transition-state theory on HSE06-D3(BJ)//r2SCAN+rVV10 predicts that the reaction O-Ti(C5H5)(NMe2)2* + NH3 → O-Ti(C5H5)(NH2)(NMe2)* + HNMe2 (co-reactant's ligand exchange; following O-H* + TiCp(NMe2)3 → O-Ti(C5H5)(NMe2)2* + HNMe2; the grafted Ti is bonded to one O of the surface) on hydroxylated α-cristobalite SiO$_2$(101) (single silanols, 4.9 OH/nm²) (1.63 nm² surface cell) (remark: r2SCAN+rVV10 missed its lab check on barriers; a higher saddle may lie on the way) has a common logarithm of the reaction rate in s⁻¹ per open site under 1 Torr of reactant gas at 100 °C of -4.1, a common logarithm of the reaction rate in s⁻¹ per open site under 1 Torr of reactant gas at 200 °C of -3.0, a common logarithm of the reaction rate in s⁻¹ per open site under 1 Torr of reactant gas at 300 °C of -2.3, a common logarithm of the reaction rate in s⁻¹ per open site under 1 Torr of reactant gas at 400 °C of -1.7, a common logarithm of the rate coefficient in s⁻¹ for reaction from the adsorbed state at T = 100 °C of -2.9 and a common logarithm of the rate coefficient in s⁻¹ for reaction from the adsorbed state at T = 200 °C of 0.1.
HSE06 on r2SCAN+rVV10 geometries gives Lu-doped monoclinic Hf$_{0.5}$Zr$_{0.5}$O$_2$ (P21/c) with Lu on 6.25% of cation sites and charge-compensating vacancies on 1.56% of O sites (on a (001) polar-phase template at 0% epitaxial strain, in its own energetically favored orientation, one Hf$_{15}$Zr$_{15}$Lu$_2$O$_{63}$ quasirandom configuration) (remark: not checked against measurements) an energy of the highest filled state with respect to the polar Pca2_1 film's, with the anions as the alignment reference of -0.07 eV and a conduction band minimum relative to that of the polar Pca21 film (aligned at the anions) of 0.01 eV.
r2SCAN predicts that the point defect Os$_{In}$ in c-In$_2$O$_3$ (6-coordinate In site, mean In–O bond length 2.18 Å, spin-only moments 3 μB (charge +2) and 2 μB (charge +1)) (remark: from an extrapolated curve; such values missed their lab check) has a ΔE$_{rel}$ at q = +1, initial geometry q = +2 of 0.57 eV and a Huang–Rhys factor on the q = +1 potential energy surface, starting from the q = +2 structure of 12.
PBEsol on HSE06 geometries gives the F$_{O}$–Zn$_{Al}$ center in α-Al$_2$O$_3$ (No. 167) (charge +1, spin 1/2, about C1 symmetry, nucleus: Al with 6 O at 1.85 to 1.95 Å, 1.95 Å from the atom with the most spin) an aluminum-27 nuclear quadrupole coupling eQV_zz/h of 3.38 MHz and an atomic spin population (Voronoi partitioning) of -0.003 electrons.
r2SCAN+rVV10//rev-vdW-DF2 gives CNH* scission to CN* + H* on Si-terminated IrSi (011) (axis convention b < a < c) precovered by 15.3 Si nm⁻² (1.57 nm² surface supercell) (remark: the same calculation in rev-vdW-DF2 missed its lab check on clean surfaces' barriers; the barrier may be far too high, as the path may not begin at the reactant's lowest pose; the layer is metastable) an E$_{TS}$(covered) − E$_{TS}$(clean), both relative to the gas phase of -0.06 eV.
DD-RSH-CAM gives the point defect Ta$_{i}$ in Al$_2$MgO$_4$ spinel (remark: a lower state may be missing; this method missed its lab check) a highest stable defect charge state of 5 e.
r2SCAN predicts that the H$_{i}$–H$_{i}$ center in cubic CdTe (charge 0, D2d symmetry, local vibrational mode: the 5th highest of 5, a hindered rotation of H2, far from harmonic, degenerate) has a proportion of the vibrational mode's kinetic energy carried by the other atom of the defect's H pair of 0.62, a fraction of the mode's kinetic energy on one of the two H atoms of the defect of 0.17 and an angle between ⟨110⟩ and the displacement of the other of the two H atoms in the defect of 4 deg.
r2SCAN gives the point defect B$_{i}$ in Ta$_2$N (No. 162) (most stable site, B takes a site of N and pushes that atom out, B next to 6 Ta, host N displaced off the lattice sites, B taken from α-rhombohedral B) (remark: not checked against measurements; the lowest interstitial has a host atom off its site, which may take a high barrier to reach; in the undisturbed crystal it would dissolve less, bind to vacancies more strongly and perhaps move faster) an energy of solution ΔE$_{sol}$ (ZPE not included) of 0.11 eV.
r2SCAN + T-matrix and Boltzmann transport gives Ni on B's site in cubic BAs (F-43m) (charge +1, no free-carrier scattering, 1e20 defects/cm³) (remark: this method missed its lab check on dopants that give free carriers; rough, as its electronic state depends on the k-points) a LTC at room temperature with a 20 nm boundary MFP of 15.9 W/(m·K), a LTC at room temperature with a 100 nm boundary MFP of 34.4 W/(m·K) and a LTC at room temperature with a 1000 nm boundary MFP of 53.4 W/(m·K).
HSE06-D3(BJ)//r2SCAN+rVV10 gives the reaction Mg* + F* + H2O(g) → Mg(OH)* + HF(g) at a top Mg atom (originally bonded to 5 F) on MgF2(110) (1.58 nm² cell) (remark: not checked against measurements) a ligand uptake energy (negative = exothermic) of 0.53 eV.
r2SCAN gives the Pt$_{Si}$–F$_{i}$ center in c-Si (total magnetic moment 0 μB for q = +1 and 1 μB for q = 0, metastable configuration at q = 0) (remark: it has rearranged away from the named sites; such values missed their lab check) a ΔE$_{rel}$ at q = +1, initial geometry q = 0 of 0.07 eV, a Huang–Rhys factor on the q = +1 potential energy surface, starting from the q = 0 structure of 4.5, an effective vibrational quantum ħΩ at charge +1 along the generalized coordinate Q between charge states +1 and 0 of 15 meV, a ΔE$_{rel}$ at q = 0, initial geometry q = +1 of 0.03 eV, a Huang–Rhys factor on the q = 0 potential energy surface, starting from the q = +1 structure of 2.5 and an effective vibrational quantum ħΩ at charge 0 along the generalized coordinate Q between charge states +1 and 0 of 13 meV.
rev-vdW-DF2 gives BH3 adsorbed on Mo(321) precovered with 3.6 N(CH3)2 per nm² (1.11 nm² cell) (remark: this method missed its lab check on clean surfaces) a surface binding energy of the adsorbate, E$_b$ (negative if bound) of -2.67 eV and an E$_{ads}$ − E$_{ads}$(clean surface), positive if weaker of 0.21 eV.
HSE06 gives the C$_{O}$–V$_{O}$ center in HfO$_2$ (No. 29) (charge +1, spin 1/2, on the O site with 4 Hf at a mean 2.18 Å and the O site with 4 Hf at a mean 2.18 Å, about C1 symmetry, nucleus: Hf with 6 O at 2.06 to 2.25 Å and 1 C at 2.32 Å, 2.32 Å from the atom with the most spin) (remark: this charge is never the stable one; the electron may be partly the host's own; the isotropic part lacks core polarization) a ¹⁷⁷Hf isotropic hyperfine parameter a$_{iso}$ of 64.8 MHz and a ¹⁷⁷Hf anisotropic hyperfine parameter b (A∥ = a + 2b) of 6.47 MHz.
binary-encounter-Bethe (BEB) theory on G0W0 levels//ωB97X-D3(BJ) predicts that gaseous Pt(CO) (name: carbonylplatinum) (remark: not checked against measurements) has a k$_{iz}$ (Maxwellian, T$_e$ = 2 eV) of 5.9e-16 m³/s, a k$_{iz}$ (Maxwellian, T$_e$ = 3 eV) of 3.8e-15 m³/s, a k$_{iz}$ (Maxwellian, T$_e$ = 5 eV) of 2e-14 m³/s and a k$_{iz}$ (Maxwellian, T$_e$ = 10 eV) of 8.6e-14 m³/s.
LAK on r2SCAN geometries predicts that an O atom (neighbours Ga at 1.84 Å (which has 3 O), Ga at 1.88 Å (4 O), Zn at 2.05 Å (4 O); 2.51 Å from the defect) at an O vacancy (charge +1; the missing O was bonded to 1 Ga and 3 Zn; nearest metals Ga at 1.7 Å, Zn at 2.0 Å, Zn at 2.6 Å, Zn at 2.8 Å and Ga at 3.2 Å) in a-GaZnO (Ga:Zn = 1:5) (remark: a learned potential made the glass; this form is never the stable one in HSE06) has an atomic s spin population ρ$_s$ in the PAW sphere of 0.005 electrons and a p-electron spin moment of the atom within its PAW sphere of 0.087 electrons.
PBEsol on rescaled r2SCAN geometries predicts that a freestanding nanowire (growth direction [0001], diameter 1.24 nm) of Pd$_2$Si (No. 189) (wire stoichiometry Pd$_{20}$Si$_{10}$, 30 atoms in the 1D unit cell) has a g(E$_F$), electronic density of states per atom at the Fermi level of 0.251 states/(eV atom).